Relaxed structures from a DFT study of the aqueous equilibrium [Cu(H2O)6]²⁺ + C5HF6O2⁻ ⇌ [Cu(C5HF6O2)(H2O)4]⁺ + 2 H2O; ligand, in any protonation state: hexafluoroacetylacetonate

They can include metastable forms and fragments. Learned potentials proposed many of the starting structures.

A dissolved species (5 C, 1 Cu, 6 F, 9 H and 6 O atoms, charge +1, doublet), relaxed in B3LYP-D4 in a continuum of water:
27
pbc="F F F"
Cu 0.551 -0.292 1.095
F -2.06 -2.763 -1.81
C -2.449 -1.482 -1.684
F -3.518 -1.463 -0.867
F -2.848 -1.054 -2.888
C -1.305 -0.636 -1.08
O -0.899 -1.087 0.022
C -0.86 0.494 -1.774
C 0.161 1.307 -1.269
C 0.583 2.56 -2.071
F 0.281 3.672 -1.374
F 1.911 2.559 -2.274
F -0.014 2.652 -3.266
O 0.811 1.172 -0.199
H -1.321 0.751 -2.724
O 0.395 -1.824 2.429
O 2.121 -1.572 -0.108
O 1.981 0.517 2.297
O -1.034 1.015 2.241
H -1.932 0.676 2.1
H 2.915 -1.065 -0.338
H -0.31 -2.45 2.193
H 2.686 -0.111 2.529
H 2.454 -2.33 0.399
H 2.432 1.273 1.886
H 0.185 -1.526 3.331
H -0.919 1.009 3.204

A dissolved species (5 C, 1 Cu, 6 F, 7 H and 5 O atoms, charge +1, doublet), relaxed in B3LYP-D4 in a continuum of water:
24
pbc="F F F"
Cu 1.366 0.091 -0.305
F -2.221 -0.564 -3.212
C -2.352 -1.087 -1.98
F -3.634 -0.965 -1.616
F -2.07 -2.398 -2.063
C -1.373 -0.392 -1.006
O -0.165 -0.583 -1.312
C -1.888 0.357 0.056
C -1.041 1.044 0.93
C -1.657 1.892 2.066
F -2.995 1.87 2.075
F -1.266 3.173 1.95
F -1.229 1.444 3.259
O 0.219 1.08 0.928
H -2.964 0.425 0.19
O 2.933 1.117 0.438
O 2.557 -0.569 -1.789
O 1.521 -1.724 1.03
H 3.791 0.661 0.397
H 2.818 1.382 1.367
H 3.461 -0.809 -1.52
H 2.204 -1.347 -2.255
H 2.107 -1.591 1.792
H 1.875 -2.509 0.581

A dissolved species (5 C, 1 Cu, 6 F, 5 H and 4 O atoms, charge +1, doublet), relaxed in B3LYP-D4 in a continuum of water:
21
pbc="F F F"
Cu -1.161 0.614 0.971
F 1.903 -3.264 -0.819
C 0.914 -2.938 0.02
F 1.309 -3.247 1.266
F -0.149 -3.706 -0.273
C 0.523 -1.446 -0.057
O -0.391 -1.141 0.761
C 1.172 -0.612 -0.969
C 0.839 0.742 -1.057
C 1.576 1.638 -2.078
F 2.512 0.981 -2.77
F 2.172 2.663 -1.446
F 0.697 2.154 -2.953
O -0.026 1.375 -0.39
H 1.944 -1.019 -1.615
O -2.431 -0.147 2.292
O -1.916 2.419 1.298
H -2.68 0.427 3.037
H -2.152 -0.995 2.68
H -1.797 3.046 0.563
H -2.858 2.456 1.54

A dissolved species (5 C, 1 Cu, 6 F, 11 H and 7 O atoms, charge +1, doublet), relaxed in B3LYP-D4 in a continuum of water:
30
pbc="F F F"
Cu -0.952 -0.186 1.352
F 2.273 3.515 -2.539
C 2.185 2.202 -2.766
F 1.378 2.025 -3.834
F 3.411 1.764 -3.115
C 1.635 1.437 -1.522
O 1.305 2.137 -0.556
C 1.584 0.026 -1.675
C 1.188 -0.849 -0.671
C 1.133 -2.356 -1.03
F -0.125 -2.705 -1.381
F 1.936 -2.693 -2.054
F 1.477 -3.116 0.021
O 0.849 -0.575 0.516
H 1.899 -0.391 -2.63
O -1.492 -2.13 1.318
O -2.721 0.302 2.285
O -0.376 1.712 1.44
O -0.042 -0.674 3.435
O -1.942 0.029 -0.742
H -2.13 -2.33 0.612
H -1.91 -2.427 2.144
H -3.437 -0.326 2.089
H -3.07 1.175 2.038
H 0.284 1.854 0.704
H -1.093 2.35 1.29
H -0.024 0.106 4.012
H 0.889 -0.93 3.343
H -1.372 0.474 -1.39
H -2.739 0.58 -0.697

A dissolved species (5 C, 1 Cu, 6 F, 9 H and 6 O atoms, charge +1, doublet), relaxed in B3LYP-D4 in a continuum of water:
27
pbc="F F F"
Cu 0.547 -0.329 1.103
F -2.089 -2.765 -1.806
C -2.465 -1.481 -1.679
F -3.534 -1.452 -0.862
F -2.86 -1.048 -2.883
C -1.314 -0.645 -1.073
O -0.912 -1.102 0.029
C -0.86 0.483 -1.764
C 0.167 1.286 -1.254
C 0.597 2.541 -2.047
F 0.295 3.649 -1.344
F 1.926 2.536 -2.243
F 0.006 2.643 -3.244
O 0.815 1.141 -0.185
H -1.318 0.746 -2.713
O 0.343 -1.883 2.401
O 2.129 -1.592 -0.096
O 2.015 0.403 2.316
O -0.933 1.049 2.293
H -1.785 1.115 1.835
H 2.897 -1.076 -0.39
H -0.537 -2.296 2.367
H 2.876 -0.012 2.136
H 2.508 -2.332 0.405
H 2.16 1.357 2.195
H 0.48 -1.635 3.331
H -1.155 0.701 3.171

A dissolved species with 12 outer waters (5 C, 1 Cu, 6 F, 33 H and 18 O atoms, charge +1, doublet), relaxed in B3LYP-D4 in a continuum of water:
63
pbc="F F F"
Cu 0.051 0.303 -0.609
F -2.859 -1.578 -3.743
C -3.222 -0.366 -3.284
F -4.172 -0.556 -2.352
F -3.777 0.306 -4.301
C -2 0.348 -2.662
O -1.543 -0.261 -1.665
C -1.544 1.541 -3.238
C -0.447 2.23 -2.708
C -0.032 3.575 -3.346
F -0.163 4.566 -2.444
F 1.259 3.537 -3.718
F -0.759 3.904 -4.421
O 0.279 1.916 -1.731
H -2.06 1.946 -4.104
O -0.185 -1.281 0.596
O 1.287 -1.094 -2.104
O 1.622 0.83 0.497
O -1.503 1.524 0.787
H -2.069 2.141 0.266
H 2.207 -0.77 -2.246
H -1.088 -1.689 0.524
H 2.486 0.349 0.417
H 1.391 -1.929 -1.606
H 1.809 1.8 0.577
H 0.449 -2.007 0.328
H -2.113 0.92 1.261
O 2.132 -1.828 3.967
H 1.317 -1.307 3.759
H 1.844 -2.51 4.593
O -2.978 3.306 -0.695
H -3.129 2.966 -1.592
H -3.865 3.486 -0.348
O 1.36 -3.273 -0.214
H 2.05 -3.274 0.49
H 0.67 -3.929 0.042
O -2.819 -0.357 2.439
H -1.973 -0.416 2.94
H -3.503 -0.139 3.089
O 0.017 2.433 2.814
H -0.612 2.204 2.078
H -0.495 2.963 3.443
O 3.258 -2.802 1.701
H 2.848 -2.497 2.555
H 3.955 -3.428 1.947
O 1.879 3.45 1.063
H 1.429 4.016 0.417
H 1.208 3.278 1.767
O -0.109 -0.417 3.212
H 0.041 0.552 3.197
H -0.047 -0.695 2.268
O -2.637 -2.398 0.635
H -3.144 -2.166 -0.158
H -2.897 -1.739 1.324
O -0.933 -4.693 0.43
H -1.56 -3.953 0.575
H -0.958 -5.206 1.251
O 3.963 -0.514 0.415
H 3.785 -1.374 0.878
H 4.658 -0.076 0.929
O 3.911 -0.246 -2.324
H 4.047 -0.326 -1.351
H 3.981 0.703 -2.509
